Computed values

We ran r2SCAN on Y3Rh2AuZn3 (#189) and found that its Zn 3d orbital occupancy per atom is 10 and its centroid of the occupied Zn 3d PDOS (EF = 0) is -7.34 eV.
We ran r2SCAN on Y4Ti2Nb2O15 (Imm2) and found that its me* is 4.20 m_e.
When LuScO3 (#194) is calculated with r²SCAN + SOC, the valence-band spin-splitting energy is 0.00 meV, the VB spin-splitting coefficient α is 0.00 eV Å, the spin splitting of the conduction band is 0.00 meV and the CB spin-splitting coefficient α is 0.00 eV Å.
We ran r2SCAN on CaCoRhB2 (#119) and found that its real part of the dielectric function at 633 nm is 0.51 and its ε2 at 633 nm is 13.
When BaIn2Sb4 (#62) is calculated with r²SCAN+rVV10, the mean Bader charge on barium atoms is 1.33 e, the mean Bader charge on indium atoms is 0.49 e and the mean Bader charge on antimony atoms is -0.58 e.
When CrFe3Al2 (#65) is calculated with r2SCAN, the elastic constant C44 is 112 GPa, the elastic constant C55 is 112 GPa and the elastic constant C66 is 47.9 GPa.
We ran r2SCAN on UTl3 (Pm-3m) and found that its interband ε2 at 0.5 eV is 82, its interband ε2 at 0.75 eV is 63, its interband ε2 at 1 eV is 58, its interband ε2 at 1.25 eV is 48, its interband ε2 at 1.5 eV is 33 and its interband ε2 at 2 eV is 19.
We ran r²SCAN+rVV10 on Ba6SbS4 (#63) and found that its E_f is -2.06 eV/atom.
We ran r²SCAN+U on TiTa3O6 (#148) and found that its shear modulus G is 83.3 GPa, its E-modulus is 215 GPa, its Poisson's ratio ν is 0.29, its crystallographic density Dx is 8.75 g/cc, its modulus of hydrostatic compression is 171 GPa and its A^U is 0.72.
We ran r²SCAN+rVV10 on Rb6MoP4 (#186) and found that its cell volume per atom is 34.7 Å^3/atom.
We ran r²SCAN+U on Na3LiCuTeO6 (#5) and found that its cell volume per atom is 10.9 Å^3/atom.
We ran r²SCAN+rVV10 on C20H18I4N4O2 (P-1) and found that its theoretical smallest valence-to-conduction band separation at the same k-point is 0.42 eV and its theoretical Eg^SOC is 0.41 eV.
We ran r²SCAN+U on BaCo3V2O8(OH)2 (R-3m) and found that its mean Bader charge on barium atoms is 1.70 e, its mean Bader charge on cobalt atoms is 1.44 e, its mean Bader charge on vanadium atoms is 2.27 e, its mean Bader charge on oxygen atoms is -1.18 e and its mean Bader charge on hydrogen atoms is 0.65 e.
We ran r2SCAN on MnNbVSe4 (#8) and found that its Mn 3d orbital occupancy per atom is 5.4, its centroid of the occupied Mn 3d PDOS (EF = 0) is -3.75 eV, its Nb 4d orbital occupancy per atom is 4.1, its centroid of the occupied Nb 4d PDOS (EF = 0) is -3.39 eV, its V 3d orbital occupancy per atom is 3.8 and its centroid of the occupied V 3d PDOS (EF = 0) is -2.07 eV.
We ran r²SCAN+rVV10 on C5H6AgNO3 (#14) and found that its elastic constant C11 is 30.2 GPa, its elastic constant C12 is 15.5 GPa, its elastic constant C13 is 23.6 GPa, its elastic constant C22 is 18.2 GPa, its elastic constant C23 is 11.2 GPa and its elastic constant C33 is 40.0 GPa.
We ran r²SCAN+U on Cu2InIrO6 (#15) and found that its Cu 3d orbital occupancy per atom is 9.4, its DOS-weighted average of E − E_VBM over occupied Cu 3d states is -2.92 eV, its In 5s orbital occupancy per atom is 0.6, its DOS-weighted average of E − E_VBM over occupied In 5s states is -5.73 eV, its In 5p orbital occupancy per atom is 0.7 and its DOS-weighted average of E − E_VBM over occupied In 5p states is -4.60 eV.
When Ni5InSe8 (#216) is calculated with r2SCAN, the mean Bader charge on nickel atoms is 0.60 e, the mean Bader charge on indium atoms is 1.08 e and the mean Bader charge on selenium atoms is -0.51 e.
When La2YAgS5 (#36) is calculated with HSE06, the theoretical Eg is 1.00 eV.
We ran r2SCAN on ZrPd12Au6 (#148) and found that its Zr 4d orbital occupancy per atom is 2.6, its centroid of the occupied Zr 4d PDOS (EF = 0) is -3.12 eV, its Pd 4d orbital occupancy per atom is 9.4, its centroid of the occupied Pd 4d PDOS (EF = 0) is -2.33 eV, its Au 5d orbital occupancy per atom is 9.7 and its centroid of the occupied Au 5d PDOS (EF = 0) is -4.07 eV.
We ran r2SCAN on Ag6Au2Sb (Immm) and found that its Ag 4d orbital occupancy per atom is 9.9, its centroid of the occupied Ag 4d PDOS (EF = 0) is -4.77 eV, its Au 5d orbital occupancy per atom is 9.8, its centroid of the occupied Au 5d PDOS (EF = 0) is -4.17 eV, its Sb 5s orbital occupancy per atom is 1.8 and its centroid of the occupied Sb 5s PDOS (EF = 0) is -9.36 eV.
When Na2YbNb2O7 (Imm2) is calculated with r2SCAN, the Js is 0.019 T and the P(EF) is -84 %.
When SrRu2Ga2B (#123) is calculated with r2SCAN, the ħω_p is 3.98 eV, the rms Fermi velocity ⟨v_F²⟩^(1/2) is 5.35 ×10⁵ m/s, the product of resistivity and mean free path is 17.2 ×10⁻¹⁶ Ω m², the plasma frequency along the direction where it is lowest is 3.77 eV, the ωp,max is 4.08 eV and the product of resistivity and electron mean free path along the most favourable axis is 16.5 ×10⁻¹⁶ Ω m².
We ran r²SCAN+U+rVV10 on SrMnCl6 (C2/c) and found that its average manganese spin moment with its induced spin polarisation included is 3 Bohr magnetons.
When PtSc6S4 (#63) is calculated with r2SCAN, the shear modulus G is 56.6 GPa, the E-modulus is 143 GPa, the Poisson's ratio ν is 0.27, the crystallographic density Dx is 4.79 g/cc, the modulus of hydrostatic compression is 102 GPa and the A^U is 0.28.
We ran r²SCAN+rVV10 on K2GeBr2Cl2 (#139) and found that its energy separation between the two highest valence bands is 2.14 eV.
We ran r2SCAN on Na2Gd2Ti3O10 (#139) and found that its electron mass m* in the basal (ab) plane is 0.47 m_e.
We ran r²SCAN+U on SrNi2Sn2O7 (#139) and found that its hole effective mass mh* in the (001) plane is 1.3 m_e.
When Cs3KCu2As2 (Pm) is calculated with r²SCAN+rVV10, the Cs 5p orbital occupancy per atom is 5.9, the DOS-weighted average of E − E_VBM over occupied Cs 5p states is -9.94 eV, the K 3p orbital occupancy per atom is 6.0, the DOS-weighted average of E − E_VBM over occupied K 3p states is -15.37 eV, the Cu 3d orbital occupancy per atom is 9.8 and the DOS-weighted average of E − E_VBM over occupied Cu 3d states is -2.11 eV.
We ran r2SCAN on IrCuZnGa (F-43m) and found that its ħω_p is 7.61 eV, its rms Fermi velocity ⟨v_F²⟩^(1/2) is 8.82 ×10⁵ m/s and its product of resistivity and mean free path is 8.20 ×10⁻¹⁶ Ω m².
When BaMgBiSb (I4/mmm) is calculated with r²SCAN+rVV10, the real part of the dielectric function at 633 nm is 5.8 and the ε2 at 633 nm is 2.7.
We ran r²SCAN+rVV10 on Na3Sc3CrTe8 (R-3m) and found that its magnetic moment is 0.17 μB/atom.
We ran r2SCAN on Y2Ag4Al3 (Fmmm) and found that its reflectance (λ = 450 nm) is 56 %, its reflectance (λ = 550 nm) is 57 %, its reflectance (λ = 633 nm) is 56 % and its reflectance (λ = 650 nm) is 56 %.